Relaxed structures from a DFT study of interstitial Zn near the interface of amorphous HfO2 on amorphous In3GaZn2O8

They can include metastable forms and reference structures, such as a clean host or a free molecule. Learned potentials proposed many of the starting structures, and made any amorphous part.

A periodic cell (Ga20Hf80In60O320Zn41, charge +2), relaxed in HSE06:
521
Lattice="11 11 0 -11 11 0 0 0 26.6804" pbc="T T T"
O 4.34 5.761 0.319
In -9.244 9.282 0.261
In 1.679 9.26 0.259
O 4.351 16.784 0.316
Zn -3.856 17.836 0.346
O -5.939 11.008 0.515
O 5.099 11.008 0.512
O -7.526 8.283 0.718
O 3.444 8.277 0.691
Ga 0.83 15.091 0.733
Ga 0.802 4.082 0.767
O -0.505 5.401 0.925
In -1.362 12.818 0.933
O -0.483 16.454 0.898
In -1.376 1.849 0.963
O 0.393 7.79 1.115
Zn -5.944 12.838 1.146
Zn 5.059 12.881 1.102
O 0.326 18.866 1.173
O -3.911 16.106 1.277
O -3.971 5.302 1.432
Zn -4.108 7.377 1.411
O -3.581 9.692 1.465
O 7.516 9.727 1.514
O -2.157 7.362 1.559
O -2.318 18.341 1.671
In -1.259 20.469 1.738
In -1.407 9.399 1.793
O 0.601 2.609 1.937
In 4.702 9.546 1.924
O -10.239 10.249 1.901
O 0.679 10.22 1.896
O 0.583 13.615 1.9
O 1.935 16.084 1.942
O 1.936 5.077 1.962
In -6.128 9.519 1.964
In -9.079 11.98 1.956
In 1.86 11.961 1.972
In 3.644 6.529 2.077
In 3.671 17.526 2.098
Zn 7.227 11.463 2.332
In -2.11 5.286 2.366
Ga 0.722 6.471 2.403
Zn -3.774 11.41 2.35
O 3.552 13.148 2.427
Zn -5.074 15.126 2.43
Zn 5.937 15.133 2.449
In -2.108 16.256 2.357
Ga 0.738 17.476 2.394
O -1.766 11.423 2.476
O 9.271 11.436 2.491
O -7.425 13.172 2.467
O -4.546 13.287 2.505
O 6.42 13.282 2.545
Zn 7.173 8.196 2.65
O -1.841 3.22 2.771
O -5.618 7.626 2.754
O -1.829 14.215 2.775
O 5.282 7.697 2.871
O -7.86 10.424 2.926
O 3.066 10.433 2.945
O 2.118 7.381 3.241
O 2.119 18.38 3.237
Zn 3.006 3.839 3.277
Zn 3.025 14.824 3.264
O 4.613 5.055 3.416
O 4.598 16.041 3.437
O 5.753 10.665 3.515
O -5.228 10.71 3.566
O -0.489 16.953 3.644
O -0.516 6 3.66
In 1.485 9.252 3.704
In 1.562 20.274 3.708
Zn 4.217 11.856 3.847
O -0.771 9.112 3.886
Zn -6.787 11.842 3.884
O -0.724 20.098 3.859
In -0.007 3.335 4.017
Zn -3.237 13.464 3.987
Zn 7.772 13.472 3.996
In 0.004 14.355 4.005
O -3.117 5.629 4.249
O -3.108 16.674 4.234
O 0.66 1.27 4.319
O 0.663 12.279 4.288
In -1.076 11.135 4.526
In 9.931 11.11 4.54
O 7.341 8.204 4.607
In 5.642 6.545 4.705
In -5.249 6.586 4.671
In -1.789 7.398 4.683
O 1.85 14.996 4.747
In -1.671 18.361 4.701
O 1.838 3.999 4.761
O -3.744 8.106 4.867
O -3.006 11.707 4.946
O 7.986 11.679 4.933
In -4.384 9.941 5.345
In 6.599 9.972 5.338
O -7.543 12.315 5.531
O 3.467 12.295 5.51
O -1.215 3.67 5.64
O -1.214 14.69 5.625
O 3.76 6.892 5.689
O 1.81 9.296 5.744
O -3.96 14.136 5.692
O 7.059 14.094 5.705
O 3.811 17.907 5.667
O -9.172 9.284 5.753
Ga -2.927 4.662 5.868
Ga -2.915 15.68 5.852
In 2.598 16.252 6.226
In 2.555 5.235 6.259
O -6.278 9.705 6.332
O 4.721 9.681 6.315
In -9.486 12.103 6.271
In 1.52 12.099 6.253
O -4.696 5.517 6.357
O -4.658 16.602 6.36
Ga -7.662 8.46 6.529
Ga 3.303 8.467 6.526
O -0.367 11.027 6.522
O 10.629 11.012 6.538
O -1.12 7.909 6.559
O -1.141 18.944 6.574
Ga -6.758 11.396 6.942
Ga 4.24 11.383 6.929
Zn -5.498 14.582 6.913
Zn 5.497 14.584 6.894
Zn 0.284 9.162 6.988
In -3.39 12.437 6.964
In 7.614 12.418 6.971
Zn 0.314 20.162 7.003
O 7.427 10.337 7.195
O -3.566 10.371 7.208
O 5.556 12.549 7.398
O -5.445 12.57 7.405
O -2.176 16.314 7.439
O 3.85 4.293 7.508
O -2.197 5.295 7.461
O 0.985 5.491 7.51
O 3.824 15.254 7.503
O 1.002 16.512 7.465
In -0.45 3.949 7.679
In -0.431 14.962 7.663
O 0.84 2.237 7.925
O -8.287 11.264 7.923
O 2.712 11.252 7.905
O 0.846 13.24 7.908
Ga -1.861 7.026 7.952
Ga -1.864 18.035 7.968
O -1.928 2.295 8.075
O -1.923 13.314 8.059
Zn -4.65 6.046 8.18
Zn -4.661 17.062 8.204
O 2.79 8.099 8.252
O 2.801 19.099 8.253
In -0.711 11.573 8.568
In 10.295 11.565 8.583
O -3.474 7.544 8.737
O 7.525 7.554 8.746
O -4.668 15.093 8.802
O 6.324 15.068 8.811
O 0.453 9.757 8.866
O 0.468 20.755 8.877
Zn 1.454 6.711 8.999
Zn 1.465 17.705 8.98
In -3.976 9.643 9.087
In 7.024 9.658 9.101
O -0.602 7.009 9.298
O -0.592 18.012 9.295
Zn -5.577 12.32 9.434
Zn 5.416 12.314 9.426
Zn -8.884 12.922 9.373
Zn 2.115 12.926 9.363
In -8.398 9.77 9.544
In 2.589 9.769 9.54
In 4.297 4.463 9.573
O -5.98 10.389 9.566
O 5.01 10.38 9.567
In 4.295 15.457 9.557
O -1.98 10.04 9.736
O 9.03 10.031 9.735
O 7.289 12.232 9.71
O -3.707 12.276 9.716
In -2.992 3.351 9.758
O -0.981 4.222 9.798
O -5.742 6.407 9.833
In -2.982 14.364 9.751
O -0.972 15.234 9.786
O 5.257 6.414 9.851
O 3.975 13.444 9.882
O -7.023 13.451 9.884
O 2.646 16.647 10.247
O 2.647 5.653 10.258
Ga -0.518 8.795 10.266
Ga -0.504 19.791 10.274
O -0.583 1.187 10.53
O -0.585 12.194 10.516
O 1.312 8.037 10.716
O -8.692 11.439 10.748
O 2.302 11.44 10.737
O 1.317 19.027 10.721
Ga -1.213 5.894 10.787
Ga -1.207 16.896 10.786
In -4.009 7.041 10.993
In 6.995 7.048 11.009
In 3.764 18.169 11.137
O 1.641 2.956 11.19
O -3.003 5.257 11.168
In 3.761 7.175 11.151
O -4.366 9.058 11.156
O 6.635 9.064 11.164
In -2.49 11.583 11.246
O 1.642 13.958 11.181
O -3 16.261 11.164
O -1.851 7.654 11.328
In 8.513 11.572 11.253
O -1.843 18.654 11.33
O -7.43 9.139 11.528
O 3.56 9.144 11.541
Ga -5.842 10.12 11.535
Ga 5.152 10.122 11.538
In -0.4 3.019 11.586
In -0.395 14.022 11.579
O -2.5 2.692 11.768
Zn 0.746 11.376 11.846
O -2.488 13.704 11.769
Zn -10.248 11.376 11.861
In -7.446 12.911 11.924
In 3.554 12.911 11.92
O 4.04 4.066 12.099
In 2.022 4.775 12.113
O -0.214 9.682 12.088
O 4.039 15.063 12.098
In 2.024 15.776 12.108
O -0.207 20.68 12.095
O -0.136 5.222 12.172
O -5.582 11.877 12.211
O 5.418 11.877 12.212
O -0.136 16.22 12.172
O -5.603 6.743 12.546
O 5.396 6.747 12.555
In 1.304 8.317 12.793
In 1.309 19.309 12.795
Zn -2.96 4.201 12.907
Zn -2.956 15.204 12.909
O -2.956 10.698 13.016
O 8.052 10.69 13.025
In -1.896 8.796 13.082
In -1.886 19.79 13.091
O -0.175 1.517 13.164
O 2.591 6.594 13.171
O -0.173 12.515 13.156
O 2.597 17.59 13.168
Ga 4.969 5.09 13.271
Ga 4.967 16.089 13.269
O -8.384 12.007 13.567
O 2.618 12.004 13.561
O -5.802 9.857 13.67
O 5.2 9.856 13.672
O -4.614 15.09 13.797
O 6.385 15.089 13.798
O -0.315 7.486 13.862
O -0.311 18.478 13.866
O 1.234 3.937 13.96
Zn -5.137 8.048 13.977
Zn 5.869 8.051 13.984
O 1.235 14.934 13.951
O -3.279 7.745 14.103
O 7.725 7.733 14.1
Hf -4.64 11.414 14.203
Hf 6.363 11.413 14.206
Zn -7.63 10.366 14.332
Zn 3.373 10.366 14.328
O -1.811 4.599 14.419
Hf -0.034 5.579 14.376
O -1.82 15.603 14.427
Hf -0.037 16.569 14.377
Hf 1.194 2.035 14.688
O 2.224 8.767 14.663
Zn -1.209 11.75 14.698
Zn 9.794 11.74 14.708
Hf 1.197 13.034 14.68
O 2.228 19.766 14.658
O 4.316 5.3 15.007
O 4.318 16.3 15.007
O -5.791 12.926 15.095
O 5.214 12.925 15.095
Hf 3.136 6.995 15.345
Hf 3.133 17.994 15.345
O -10.501 10.961 15.4
O 0.495 10.966 15.396
O -2.922 11.459 15.38
O 8.079 11.452 15.388
Zn -2.713 6.719 15.57
Zn -2.714 17.71 15.572
O -0.552 2.451 15.669
O -6.111 7.979 15.674
O 4.891 7.979 15.676
O -0.55 13.46 15.657
O 1.483 5.925 15.827
Hf -5.176 14.897 15.768
Hf 5.824 14.898 15.769
O 1.482 16.913 15.821
O -5.126 10.77 16.187
O 5.871 10.766 16.186
O -8.529 13.381 16.234
O 2.468 13.378 16.229
O -0.995 5.953 16.259
O -7.873 10.717 16.293
O 3.126 10.718 16.287
O -0.996 16.947 16.266
Hf -1.748 3.87 16.437
O -4.041 5.445 16.388
O -3.518 13.808 16.389
O 7.486 13.807 16.389
Hf -1.748 14.864 16.448
O -4.047 16.445 16.398
Hf -9.624 9.742 16.675
Hf 1.374 9.742 16.662
Hf -6.655 12.214 16.842
Hf 4.347 12.214 16.841
O -3.361 7.939 17.067
O 7.642 7.938 17.068
Hf -5.188 8.936 17.199
Hf 5.816 8.938 17.2
O 2.503 7.831 17.283
Hf -3.216 11.918 17.307
Hf 7.786 11.92 17.313
O -6.322 14.399 17.349
O 4.668 14.397 17.342
O 2.489 18.828 17.271
O -0.198 8.294 17.378
O -0.199 19.295 17.381
O 0.14 4.121 17.603
Hf 0.643 6.422 17.645
O 0.139 15.12 17.61
Hf 0.646 17.421 17.637
O -1.53 10.687 17.661
O 9.474 10.69 17.671
Hf 2.014 3.319 17.911
Hf 2.021 14.318 17.906
O -1.75 2.081 18.249
O -2.365 4.656 18.224
O -1.742 13.088 18.222
O -2.374 15.653 18.242
Hf -3.919 6.024 18.349
Hf -1.957 8.811 18.338
O -5.056 12.273 18.324
O 5.946 12.273 18.322
Hf -1.955 19.814 18.338
O -5.689 7.394 18.433
O 5.308 7.393 18.431
Hf -3.927 17.025 18.357
O -6.502 9.898 18.534
O 4.498 9.898 18.534
O -3.776 10.027 18.526
O 7.226 10.027 18.525
O -9.706 10.677 18.482
O 1.298 10.67 18.471
O 2.188 5.185 18.718
O -7.634 12.899 18.681
O 3.37 12.895 18.677
O 2.186 16.188 18.71
O 0.899 2.14 19.13
O 0.908 13.134 19.12
Hf -0.512 0.571 19.23
Hf -0.505 11.57 19.207
O 5.985 15.813 19.34
Hf -0.947 3.679 19.431
Hf -7.375 8.15 19.388
Hf 3.606 8.152 19.358
Hf -5.759 13.997 19.431
Hf 5.244 13.999 19.436
Hf -0.945 14.683 19.433
O -5.02 15.82 19.364
O -0.309 5.88 19.512
O -2.643 7.19 19.494
O -0.308 16.892 19.514
O -2.65 18.194 19.499
O 1.497 7.723 19.748
O 1.514 18.733 19.762
O -0.981 9.491 19.998
Hf -5.098 10.701 20.028
Hf 5.908 10.707 20.03
O -0.976 20.49 20.002
Hf -8.498 11.682 20.083
Hf 2.508 11.674 20.075
O -4.162 13.447 20.495
O 6.824 13.436 20.51
Hf 1.533 5.784 20.631
Hf 1.538 16.783 20.621
O -1.165 1.949 20.71
O -2.276 4.501 20.74
O 3.625 6.59 20.662
O 2.729 9.71 20.736
O -6.477 12.047 20.726
O 4.52 12.039 20.724
O -1.163 12.938 20.675
O 3.633 17.566 20.658
O -8.276 9.724 20.753
O -2.249 15.519 20.778
O -5.923 9.038 20.917
O 5.099 9.04 20.92
O 0.494 3.998 21.038
O -10.356 11.197 21.006
O 0.646 11.189 20.992
O 0.496 14.989 21.032
Hf -1.69 6.341 21.129
O 4.303 14.691 21.148
Hf -1.686 17.372 21.129
Hf 0.716 9.081 21.18
O -6.697 14.688 21.153
Hf 0.713 20.087 21.187
O -3.677 10.646 21.392
O 7.335 10.669 21.389
O -8.691 12.932 21.717
O 2.308 12.92 21.707
O 0.118 6.973 21.893
O 0.117 17.992 21.887
Hf 0.322 13.131 22.049
Hf -3.521 14.49 21.973
Hf 7.482 14.489 21.986
Hf 0.327 2.159 22.071
O -2.958 7.598 22.087
O -2.96 18.641 22.09
Hf 4.396 5.486 22.193
Hf 4.403 16.491 22.218
O -4.583 5.215 22.388
O -4.586 16.218 22.399
O 2.273 5.629 22.537
O 2.266 16.63 22.526
Hf 3.923 9.133 22.578
Hf -7.091 9.159 22.593
Hf -2.773 9.506 22.637
Hf -6.847 13.154 22.648
Hf 4.152 13.151 22.636
Hf 8.205 9.551 22.671
O 1.982 8.553 22.816
O -0.753 9.386 22.79
O 1.966 19.579 22.835
O -0.78 20.406 22.812
O -2.132 5.369 23.083
O 4.202 11.028 23.114
O -6.786 11.056 23.125
O -2.141 16.416 23.141
O -4.786 13.355 23.247
O -2.048 13.608 23.199
O -2.121 2.625 23.286
O 4.835 7.345 23.299
O -6.223 7.386 23.282
O 6.19 13.368 23.26
O 4.037 15.051 23.631
O 0.59 0.677 23.728
O 0.614 11.674 23.717
O -6.922 15.072 23.651
O 0.413 3.248 23.823
Hf -3.724 6.585 23.797
Hf 1.336 6.867 23.795
O 0.475 14.235 23.799
Hf -3.744 17.619 23.756
Hf 1.375 17.869 23.785
O -2.352 10.9 24.206
O -3.696 8.645 24.255
O 7.257 8.684 24.273
O 8.617 10.923 24.277
O -7.813 12.85 24.546
Hf -1.219 15.157 24.474
Hf -1.288 4.223 24.552
Hf -3.415 12.648 24.601
O 3.216 12.82 24.556
Hf -0.468 10.244 24.67
Hf 7.53 12.731 24.67
Hf -0.489 21.256 24.687
O 3.772 9.199 24.838
O -0.057 5.914 24.916
O -7.252 9.235 24.865
O -4.844 11.19 24.921
O 6.14 11.21 24.929
O -0.072 16.919 24.87
O -5.24 5.81 24.992
O 2.818 6.305 25.038
O 2.806 17.315 25.048
O -5.133 16.848 25.103
O 0.598 8.508 25.23
Hf 4.136 11.12 25.245
Hf 1.155 1.897 25.263
Hf -6.857 11.152 25.258
Hf 1.2 12.892 25.257
O 0.601 19.497 25.269
O -2.923 14.485 25.378
O -2.962 3.513 25.5
O -2.58 6.24 25.485
O -2.595 17.463 25.541
Hf 3.764 4.343 25.594
Hf -6.508 7.405 25.576
Hf 4.476 7.395 25.562
Hf 3.859 15.347 25.597
Hf -3.702 9.892 26.073
Hf 7.295 9.944 26.081
O -0.149 0.559 26.21
O -0.42 3.118 26.219
O -1.695 9.162 26.212
O -0.13 11.574 26.185
O -0.401 14.145 26.192
Zn -4.363 15.34 26.216
O -1.694 20.16 26.241
O 2.117 3.517 26.284
Zn -4.241 4.703 26.305
O 2.167 14.521 26.268
Hf -0.857 18.136 26.305
Hf -0.978 7.117 26.36
O -5.86 14.108 26.384
O 5.268 14.187 26.403
O -8.604 11.334 26.512
O 2.407 11.29 26.52
O -4.948 8.302 26.55
O 6.031 8.341 26.607
O -3.026 11.983 26.575
O 7.946 11.965 26.641
